* SnTiCa2O6 (No. 225): LAK lowest optical phonon at the zone centre (negative if imaginary) -232.5 cm⁻¹
* In2TeSe, free-standing 2D crystal: DFT-PBEsol (remark: doubtful) electron affinity 4.14 eV
* cubic perovskite GeTiO3: DFT-PBE shear modulus (Hill average) 84.05 GPa, Young's modulus (Hill average) 218.3 GPa, elastic constant C11 307.2 GPa, elastic constant C12 117.1 GPa, elastic constant C44 77.43 GPa
* Cd5S4Se (No. 44): HSE06@PBE calculated band gap 1.79 eV
* ZnGeVO4 (No. 62): DFT-r2SCAN magnetic moment 0.00 μB/atom
* Mg2GeO2S2 (No. 8), (001)-plane biaxial strain: -1.2%: MACE-MPA-0 (machine-learned potential) volume 15.4 Å³/atom
* YLuPCl (No. 160): SevenNet-0 (machine-learned potential) volume 22.3 Å³/atom
* AgCuAl (Imm2), +3% uniaxial strain along [001], other dimensions held: DFT-PBE mean distance to the nearest neighbour 2.642 Å, shortest distance from Cu to its first shell of neighbours 2.575 Å, longest distance from Cu to its first shell of neighbours 3.298 Å